First-principles data

| Formula | Case | Theory | Remark | Energy of the transition state less that on the clean surface, both relative to the gas [eV] |
|---|---|---|---|---|
| reaction Co(iPr-amd)2* → Co(CH3CH(CH3)NC(CH2)NCH(CH3)CH3)(iPr-amd)* + H* on Si-terminated CoSi2(111) precovered with 4.0 I per nm² | 1.49 nm² cell, iPr-amd: N,N'-diisopropylacetamidinate | r2SCAN+rVV10//rev-vdW-DF2 | the same calculation in rev-vdW-DF2 missed its lab check on clean surfaces' barriers; may be bound too weakly, as this method favours another spin; it binds differently on the clean surface | 2.49 |
| step RhCl(CO)2* + O* → RhCl(CO)* + CO2* on Rh(211) with a preadsorbed O coverage of 7.5 nm⁻² | 1.07 nm² cell | optB88-vdW//rev-vdW-DF2 | the same calculation in rev-vdW-DF2 missed its lab check on clean surfaces' barriers; the barrier may be too high, as the path starts above the reactants' lowest state; the layer rearranges into a higher form than its reference, and a lower one may exist; the clean surface's value is doubtful; the barrier may be too low, as DFT didn't follow the whole path; it binds differently on the clean surface | 3.15 |